Task: estimate the r²SCAN+rVV10, for the best-conducting or the mean polarisation result for YHfNi (space group #129) (remark: above a zero of ε1 at 0.88 eV that is too damped to count).
Answer: energy of the lowest-lying plasmon mode for the most conducting or the mean polarization 13.63 eV